First-principles data

We ran vdW-DF-cx on intermetallic PdAuSn8 in C222 and found that its density of states within about 0.2 eV of the Fermi energy is 0.378 states/eV per atom. When a S dopant on a N site (site 1 of 2) in β-trigermanium tetranitride (1 in every 16 substituted) is calculated with LAK (remark: doubtful), the cell spin magnetic moment is 0.259 μ_B and the highest spin magnetic moment among all atomic sites is 0.019 μ_B. We ran DFT (PBEsol) on the (110) face of titanium chromium hydride TiCrH in Amm2 (film thickness 6.2 Å) (remark: doubtful) and found that its film thickness t from the outermost nuclear positions is 5.305 angstrom and its shortest interatomic distance is 1.713 angstrom. When a sheet of 1T-TaS2 in P-3m1 (3 layers) is calculated with optB88-vdW, the density of states within about 0.2 eV of the Fermi energy is 0.519 states/eV per atom. When Al3As2P in Cmc2_1 is calculated with DFT (PBE), the mean atomic volume is 23 Å³ per atom. When a (001)-oriented film of palladium (thickness ≈ 10 Å, Au substituted for the outermost Pd) is calculated with PBE+SOC, the electron work function is 5.2 eV. Experiment gives MoC (phase not stated) a work function of 3.8 eV. We ran DFT (PBE) on a (10-10)-oriented molybdenum monocarbide surface in P6_3/mmc (film thickness 7.5 Å) and found that its electron work function is 4.7 eV. When ordered YAl0.5In2.5 in I4/mmm is calculated with DFT (PBE), the theoretical bandgap energy is 0.0 eV. We ran DFT (PBE) on the neutral H interstitial in elemental silicon (32-site supercell) and found that its largest displacement of a host atom is 0.436 angstrom. In the lab, bulk SiC (3C, F-43m) shows a smallest direct gap of 6.0 eV (298 K). When a (10-10)-oriented wurtzite carborundum surface (10.7 Å thick hydrogen-passivated film) is calculated with HSEsol, the theoretical min. direct gap is 3.961 eV. When a neutral Pt antisite on the Ti site in titanium platinum silicide TiPtSi in I-4m2 ((001) biaxial strain ε = -0.8% (indexed on the ordered crystal's axes), 24 atoms per cell, elemental reference states) is calculated with DFT (PBE), the formation energy is 4.0 eV. We ran MACE-MPA-0 (machine-learned potential) on intermetallic Co3Ag in I4/mmm and found that its lowest ω_opt(Γ) (< 0 if imaginary) is 102.3 cm⁻¹. We ran PBE+D3(BJ) on LaY3Ge2I4 in Pm and found that its B_0 is 26 GPa. When V3CN2 in P-3m1 is calculated with PET-OMat-S (machine-learned potential), the mean atomic volume is 9 Å³ per atom. We ran WC on the (110) surface of Co3Al4 in C2/m (10.9 Å film) and found that its electron work function is 4.4 eV. We ran r2SCAN+SOC on a two-dimensional (2D) nanosheet of hafnium tantalum selenide HfTaSe4 in C2/m (2 monolayers) and found that its density of states within about 0.2 eV of the Fermi energy is 0.367 states/eV per atom. We ran MACE-MPA-0 (machine-learned potential) on aluminum orthotantalate in C2/m and found that its B_0 is 172 GPa. We ran DFT (PBE) on a F dopant on a N site in Hf2Nb2C2PN in I4/mmm (1 in every 4 substituted) and found that its density of states within about 0.4 eV of the Fermi energy is 0.422 states/eV per atom. When intermetallic TiWAl6 in P4/mmm is calculated with DFT (r2SCAN), the mean atomic volume is 15 Å³ per atom. We ran PW91 on a neutral In vacancy defect in InBPSb in R3m (28-atom supercell, referenced to the pure elements) (remark: doubtful: it includes the strain energy of another functional's geometry) and found that its formation energy is 1.8 eV. When a neutral O vacancy defect (site 5 of 10) in lutetium aluminum niobium oxide Lu4AlNbO10 in Cc (32-atom supercell, referenced to the pure elements) is calculated with DFT (PBEsol) (remark: doubtful: it includes the strain energy of another functional's geometry), the formation energy is 6.0 eV. Experiment gives Bi (phase not stated) a mean surface energy of 0.55 J/m² (523 K, approximate value). When a (0001)-oriented rhombohedral elemental bismuth surface (film thickness 11.6 Å) is calculated with DFT-LDA (remark: doubtful: it includes the strain energy of another functional's geometry), the surface formation energy is 0.3 J m⁻². We ran DFT-LDA on a neutral Mg antisite on the Zn site in ordered Mg0.5Zn0.5F2 in Cmmm (24-site supercell) and found that its mean outward displacement of first-shell atoms from the defect site is -0.034 angstrom and its largest displacement of a host atom is 0.043 angstrom. When a neutral Se vacancy defect (site 2 of 3) in ordered MoS0.75Se0.75Te0.5 in Pm (24-atom supercell, referenced to the pure elements) is calculated with vdW-DF (remark: doubtful: it includes the strain energy of another functional's geometry), the formation energy is 2.3 eV. We ran DFT (PBEsol) on a neutral Mn antisite on the In site in manganese indium oxide MnIn2O4 in Fd-3m (28-site supercell) and found that its mean outward displacement of first-shell atoms from the defect site is -0.121 angstrom and its largest displacement of a host atom is 0.215 angstrom. We ran DFT-LDA on the (11-20) surface of ScNbCo2Sb2 in R3m (8.3 Å film) and found that its ionization potential is 4.4 eV. In experiments on SiO2 (phase not stated), the mean surface energy is 0.2577 J/m² (powder, filler surface in air, sum of dispersion and polar components, gravimetric wetting measurement). We ran DFT (PBEsol) on a (100)-oriented silicon(IV) oxide surface in P2_1 (film thickness 8.7 Å) and found that its surface formation energy is 1.1 J m⁻². We ran vdW-DF2 on a S dopant on a F site in lithium fluoride (1 in every 27 substituted) and found that its cell spin magnetic moment is 1 μ_B and its highest spin magnetic moment among all atomic sites is 0.705 μ_B. As measured, SnO2 (P42/mnm) has a Poisson's ratio of 0.29 (298 K) and a Debye temperature of 570 K. As measured, SnO2 (cassiterite, P42/mnm) has a longitudinal speed of sound of 6.95 km/s (mean value for mineral). As measured, SnO2 (rutile, P42/mnm) has a transverse speed of sound of 3.75 km/s (polycrystal). We ran DFT (r2SCAN) on anatase-type tin(IV) oxide in I4_1/amd and found that its elastic modulus C44 is 40.61 GPa, its VRH Poisson's ratio is 0.349, its polycrystalline longitudinal sound velocity is 6.253 km s⁻¹, its shear sound speed (polycrystalline) is 3.008 km s⁻¹ and its Debye temperature (elastic) is 421.8 K. We ran DFT (PBEsol) on a neutral Hf vacancy defect in hafnium(IV) carbide in I4/mmm (+1% biaxial strain in the (001) plane, 32-atom supercell) and found that its density of states within about 0.4 eV of the Fermi energy is 0.249 states/eV per atom. We ran DFT (PBE) on the magnesium cadmium selenide MgCd2Se3 in P3m1 and found that its lattice parameter along the a axis is 4.344 angstrom and its c is 21.18 angstrom. We ran DFT-LDA on a (001)-oriented ordered Ta0.5Nb0.5W surface in C2/c (film thickness 9.2 Å) and found that its electron work function is 4.5 eV.